r2SCAN gives CsBaSb (P4/nmm) a me* of 0.29 m₀.
WC gives zinc-blende SiSn a G_VRH of 38.26 GPa, an E_Hill of 95.21 GPa, a C11 of 98.65 GPa, a C12 of 43.76 GPa, a C44 of 47.79 GPa and a polycrystalline Poisson's ratio ν (Hill average) of 0.244.
r2SCAN-L predicts that Zr6SnPb (P-3m1, no. 164) ((2+2) SL) (remark: doubtful: it includes the strain energy of another functional's geometry) has a formation energy per atom of -0.3 eV per atom.
HSE06 predicts that Sr3CaCuAgSb2 (Pmm2, no. 25) ((1+1) SL) has a calculated electronic band gap of 0.2 eV.